| Compound | Symmetry | System | Method | Remark | Result |
|---|---|---|---|---|---|
| Hf<sub>5</sub>C<sub>4</sub>O | R-3m, No. 166 | lattice parameters set to Ti<sub>5</sub>C<sub>4</sub>O values | DFT-HSE06 | - | average DOS within approximately ±0.2 eV of the Fermi level 0.192 states/eV per atom |
| Al<sub>2</sub>CuAu<sub>6</sub> | C2/m, No. 12 | (001)-plane biaxial strain: +3.6% | DFT-PBEsol | - | average DOS within approximately ±0.2 eV of the Fermi level 0.297 states/eV per atom; energy relative to the unstrained structure 14.12 meV/atom; mean in-plane normal stress in the tension-positive convention 4.206 GPa |
| In<sub>2</sub>Pt<sub>5</sub>Sc | I4/mmm, No. 139 | (001)-plane biaxial strain: -0.75% | DFT-PBEsol | - | average DOS within approximately ±0.2 eV of the Fermi level 0.317 states/eV per atom; energy relative to the unstrained structure 1.246 meV/atom; mean in-plane normal stress in the tension-positive convention -1.580 GPa |
| Ba2Zn7Al | P-4m2 | - | DFT-HSE06 | - | average DOS within approximately ±0.2 eV of the Fermi level 0.582 states/eV per atom |
| Ga<sub>2</sub>Co<sub>4</sub>TaMg | P4/mmm, No. 123 | - | PBEsol+SOC | - | average DOS within approximately ±0.2 eV of the Fermi level 0.635 states/eV per atom; maximum spin magnetic moment on a single atom 0.311 Bohr magnetons; highest atom-resolved orbital moment m<sub>L</sub> in absolute value 0.014 Bohr magnetons |
| Mo<sub>2</sub>Ti<sub>3</sub>C<sub>2</sub>N<sub>3</sub> | R3m, No. 160 | external pressure of 16 GPa | DFT (LDA) | - | average DOS within approximately ±0.2 eV of the Fermi level 0.410 states/eV per atom |
| Ni<sub>5</sub>Mo<sub>3</sub> | Pmm2, No. 25 | - | DFT-PBEsol | - | average DOS within approximately ±0.2 eV of the Fermi level 1.144 states/eV per atom |
| InAlPBi | P3m1, No. 156 | - | SCAN+rVV10 | - | average DOS within approximately ±0.2 eV of the Fermi level 0.221 states/eV per atom; average Fermi velocity 3.607 10⁵ m/s |
| InAg<sub>2</sub>RhLa<sub>4</sub> | R-3m, No. 166 | (0001)-plane biaxial strain: +2% | DFT-r2SCAN | - | average DOS within approximately ±0.2 eV of the Fermi level 0.725 states/eV per atom; energy relative to the unstrained structure 6.022 meV/atom; mean in-plane normal stress in the tension-positive convention 1.748 GPa |
| Sn4GeSiC2 | Pm | at 4 GPa | TM | - | average DOS within approximately ±0.2 eV of the Fermi level 0.230 states/eV per atom |
| ZrTiSSe3 | Pm | - | TM | - | average DOS within approximately ±0.2 eV of the Fermi level 0.090 states/eV per atom |
| manganese tetraboride | Immm, No. 71 | (001)-plane biaxial strain: +1% | OFR2 | - | average DOS within approximately ±0.2 eV of the Fermi level 0.120 states/eV per atom; DOS spin polarization near E<sub>F</sub> -21.65 %; maximum spin magnetic moment on a single atom 0.628 Bohr magnetons |
| BaGeF | R-3m, No. 166 | - | DFT-HSE06 | - | average DOS within approximately ±0.2 eV of the Fermi level 0.040 states/eV per atom |
| tantalum disulphide | Fmm2, No. 42 | - | r2SCAN+D3(BJ)-ATM | - | average DOS within approximately ±0.2 eV of the Fermi level 0.752 states/eV per atom; average Fermi velocity 2.675 10⁵ m/s |
| Pt2Al3 | P-3m1 | -1.2% uniaxial strain along [0001] | SCAN | - | average DOS within approximately ±0.2 eV of the Fermi level 0.171 states/eV per atom |
| HgPdZrMg | F-43m, No. 216 | - | DFT-HSE06 | - | average DOS within approximately ±0.2 eV of the Fermi level 0.397 states/eV per atom; average Fermi velocity 6.635 10⁵ m/s |
| In<sub>2</sub>Au | Fm-3m, No. 225 | +3.6% [001]/[110] shear strain | r2SCAN+SOC | doubtful: the k-mesh, or the interpolation on it, may be too coarse | average DOS within approximately ±0.2 eV of the Fermi level 0.328 states/eV per atom; average Fermi velocity 11.32 10⁵ m/s |
| Ni7Sn | P-6m2 | - | DFT-r2SCAN | - | average DOS within approximately ±0.2 eV of the Fermi level 1.327 states/eV per atom; DOS spin polarization near E<sub>F</sub> -72.59 %; maximum spin magnetic moment on a single atom 0.850 Bohr magnetons |
| Pt<sub>6</sub>CrMo | P4/mmm, No. 123 | - | DFT-r2SCAN | - | average DOS within approximately ±0.2 eV of the Fermi level 0.774 states/eV per atom; DOS spin polarization near E<sub>F</sub> 48.31 %; maximum spin magnetic moment on a single atom 3.543 Bohr magnetons |
| Ga<sub>2</sub>CoHf<sub>6</sub> | P-62m, No. 189 | external pressure of 12 GPa | DFT (LDA) | - | average DOS within approximately ±0.2 eV of the Fermi level 1.000 states/eV per atom |
| HfIr | Pm-3m | on the lattice of TiIr | DFT-PBEsol | - | average DOS within approximately ±0.2 eV of the Fermi level 0.771 states/eV per atom; average Fermi velocity 6.870 10⁵ m/s |
| Ag<sub>2</sub>CaGe<sub>2</sub> | I4/mmm, No. 139 | (001)-plane biaxial strain: +3% | DFT-r2SCAN | - | average DOS within approximately ±0.2 eV of the Fermi level 0.295 states/eV per atom; energy relative to the unstrained structure 10.65 meV/atom; mean in-plane normal stress in the tension-positive convention 2.613 GPa |
| ZnCu<sub>2</sub>Pt<sub>6</sub> | Fmmm, No. 69 | lattice parameters set to Au<sub>6</sub>Cu<sub>2</sub>Zn values | HSE12s | doubtful: it relaxed to a cell whose proportions differ from the given one's by over 8% | average DOS within approximately ±0.2 eV of the Fermi level 0.461 states/eV per atom |
| CoV | Pm-3m, No. 221 | [111] axis strained uniaxially by -1.5% | DFT-r2SCAN | - | average DOS within approximately ±0.2 eV of the Fermi level 0.521 states/eV per atom; average Fermi velocity 3.115 10⁵ m/s; DOS spin polarization near E<sub>F</sub> 68.54 %; maximum spin magnetic moment on a single atom 1.539 Bohr magnetons; orbital moment of the most magnetic element 0.040 Bohr magnetons; energy relative to the unstrained structure 2.599 meV/atom |